DFT results

HSE06 gives C15H18Cl2O3 [P-1] a computed minimum direct band gap of 5.20 eV and a computed electronic band gap E$_g$ with SOC included of 5.17 eV. HSE06 gives KInGa2Cl8 [P-3m1] a computed minimum direct band gap of 4.91 eV and a computed electronic band gap E$_g$ with SOC included of 4.54 eV.